Crystal	Method	Remark	Cahill-Pohl minimum thermal conductivity at 300 K [W/(m K)]	Cahill-Pohl minimum thermal conductivity at high temperature [W/(m K)]	Longitudinal speed of sound [km/s]	Transverse speed of sound [km/s]
amorphous Al52Ti26Zr13Bi9 oxide	r2SCAN+rVV10	a learned potential made the glass	1.2	1.4	6.11	3.31